Calculated properties

Q: What does HSE06 ΔSCF on r²SCAN+rVV10 geometries give for a surface O atom (bonded to Zn and Ga, and to Si of the adsorbate; 0.5 Å below the adsorbate-free surface's top heavy atom) beside intact adsorbed SiH(NMe2)3 on bare non-crystalline InGaZnO4 (adsorbed at an areal density of 0.86/nm²) (remark: its lab check passed, but had no case like this; one small patch, and a learned potential made the glass; at best metastable, as a reacted form is lower; a bond of the surface opens)?
A: The core-level O 1s binding energy (from the vacuum level of the adsorbate-free surface, calibrated to one measured line) is 535.86 eV and the core-level O 1s binding-energy shift (relative to the substrate's own line) is -0.18 eV.

Task: estimate the PBEsol ΔSCF on r²SCAN+rVV10 geometries result for a surface O atom (bonded to 3 Hf; 3.9 Å below the adsorbate-free surface's top heavy atom) beside intact adsorbed Si(OEt)4 on amorphous HfO2 with 6.7 OH per nm² (coverage 0.84 per nm²) (remark: its lab check passed, but had no case like this; one small patch, and a learned potential made the glass; a bond of the surface opens).
Answer: core-level O 1s binding energy (from the vacuum level of the adsorbate-free surface, calibrated to one measured line) 534.27 eV and core-level O 1s binding-energy shift (relative to the substrate's own line) -0.24 eV

Task: estimate the PBEsol ΔSCF on r²SCAN+rVV10 geometries result for a surface O atom (bonded to H and Al, and to Si of the adsorbate; 0.1 Å below the adsorbate-free surface's top heavy atom) beside intact adsorbed SiH2I2 on a-Al2O3 (7.2 OH/nm²) (adsorbed at an areal density of 0.90/nm²) (remark: its lab check passed, but had no case like this; one small patch, and a learned potential made the glass; the surface is metastable, as it has a lower form; partly dissociated, with a bond stretched by over 18%; a bond of the surface opens).
Answer: core-level O 1s binding energy (from the vacuum level of the adsorbate-free surface, calibrated to one measured line) 538.73 eV and core-level O 1s binding-energy shift (relative to the substrate's own line) 2.69 eV

Q: What does HSE06 ΔSCF on r²SCAN+rVV10 geometries give for a surface O atom (bonded to Si, and to Si of the adsorbate; 0.4 Å below the adsorbate-free surface's top heavy atom) beside the adsorbed product of the step O-Si(nPr)Cl2* + H2O → O-Si(nPr)Cl(OH)* + HCl (earlier: Si(nPr)Cl3 binds at O-H and loses Cl as HCl) on α-cristobalite SiO2(101) with 4.9 single silanols per nm² (coverage 0.61 per nm²) (remark: its lab check passed, but had no case like this; the product may have lower forms)?
A: The core-level O 1s binding energy (from the vacuum level of the adsorbate-free surface, calibrated to one measured line) is 537.79 eV and the core-level O 1s binding-energy shift (relative to the substrate's own line) is -0.16 eV.

Q: What does r²SCAN ΔSCF on r²SCAN+rVV10 geometries give for an O atom (in C5H7O2; bonded to C, and to Ru of the surface; O-C 1.25 Å, O-surface Ru 2.13 Å) of the adsorbed product of the step Cu(acac)2 → Cu(acac)* + acac* on bare Ru(0001) (coverage 0.99 per nm²) (remark: its lab check passed, but had no case like this; the product may have lower forms)?
A: The core-level O 1s binding energy (from the Fermi level, calibrated to one measured line) is 531.30 eV.

Q: What does PBEsol ΔSCF on r²SCAN+rVV10 geometries give for an O atom (bonded to C, and to 3 Co of the surface) of intact adsorbed MeCHO on clean Co(0001) surface (adsorbed at an areal density of 1.19/nm²)?
A: The core-level O 1s binding energy (from the Fermi level, calibrated to one measured line) is 531.64 eV.

Q: What does PBEsol ΔSCF on r²SCAN+rVV10 geometries give for an O atom (in ClMoO2; bonded to Mo) of the adsorbed product of the step MoO2Cl2 → MoO2Cl* + Cl* on pristine rutile SnO2(110) (adsorbed at an areal density of 0.78/nm²) (remark: its lab check passed, but had no case like this; the product may have lower forms; less sure, as electrons probably drifted into a level that the hole pulls down)?
A: The core-level O 1s binding energy (from the vacuum level of the adsorbate-free surface, calibrated to one measured line) is 537.42 eV and the core-level O 1s binding-energy shift (relative to the substrate's own line) is 0.59 eV.

Q: What does HSE06 ΔSCF on r²SCAN+rVV10 geometries give for a surface O atom (bonded to H and Zn, and to Zr of the adsorbate; donating an H bond to O; 0.6 Å above the adsorbate-free surface's top heavy atom) beside the adsorbed product of the step O-H* + ZrCl4 → O-ZrCl3* + HCl on hydroxylated (0001) surface of wurtzite ZnO with 5.6 bridging OH groups per nm² (adsorbed at an areal density of 0.92/nm²) (remark: its lab check passed, but had no case like this; the slab has an unscreened polarization field; the slab's own field lowers the top's lines by roughly 0.2 eV against the substrate's; the product may have lower forms)?
A: The core-level O 1s binding energy (from the vacuum level of the adsorbate-free surface, calibrated to one measured line) is 534.10 eV and the core-level O 1s binding-energy shift (relative to the substrate's own line) is 0.99 eV.

Q: What does RPBE ΔSCF on r²SCAN+rVV10 geometries give for an O atom (in MoO2; bonded to Mo, and to 3 Mo of the surface) of the adsorbed product of the step MoO2Cl* → MoO2* + Cl* (earlier: MoO2Cl2 dissociates at its bond to Cl) on clean Mo(110) surface (adsorbed at an areal density of 0.89/nm²) (remark: its lab check passed, but had no case like this; the product may have lower forms)?
A: The core-level O 1s binding energy (from the Fermi level, calibrated to one measured line) is 530.91 eV.

Task: estimate the r²SCAN ΔSCF result for an O atom (bonded to 2 Hf at 1.92 to 1.96 Å with an angle of 110°; 2.4 Å into the monoclinic HfO2(001) from the electrode's outer plane) in a stack of monoclinic HfO2(001) between TaC(001) electrodes (remark: atoms' shifts narrowly missed their lab check; one small model of the interface; the oxide's binding energies are probably too high).
Answer: core-level O 1s binding energy (from the Fermi level, calibrated to one measured line) 530.65 eV

Task: estimate the HSE06 ΔSCF on r²SCAN+rVV10 geometries result for an O atom (in ClMoO2; bonded to Mo; one of 2 alike) of the adsorbed product of the step O-H* + MoO2Cl2 → O-MoO2Cl* + HCl on Si(100)-(2×1), with one OH and one H on each dimer, and every OH on the same side of the row (coverage 0.85 per nm²) (remark: its lab check passed, but had no case like this; the product may have lower forms; less sure, as electrons probably drifted into a level that the hole pulls down).
Answer: core-level O 1s binding energy (from the vacuum level of the adsorbate-free surface, calibrated to one measured line) 535.45 eV

Q: What does HSE06 ΔSCF on r²SCAN+rVV10 geometries give for an O atom (bonded to H and C, and to Zr of the surface) of intact adsorbed acetic acid on bare, unpassivated (-111) surface of the monoclinic polymorph of ZrO2 (adsorbed at an areal density of 0.75/nm²) (remark: its lab check passed, but had no case like this; at best metastable, as a reacted form is lower)?
A: The core-level O 1s binding energy (from the vacuum level of the adsorbate-free surface, calibrated to one measured line) is 538.43 eV and the core-level O 1s binding-energy shift (relative to the substrate's own line) is 3.25 eV.

Q: What does RPBE ΔSCF on r²SCAN+rVV10 geometries give for an O atom (in C5O5W; bonded to C; one of 3 alike) of the adsorbed product of the step W(CO)6 → W(CO)5* + CO* on bare W(110) (coverage 0.88 per nm²) (remark: its lab check passed, but had no case like this; the product may have lower forms)?
A: The core-level O 1s binding energy (from the Fermi level, calibrated to one measured line) is 532.31 eV.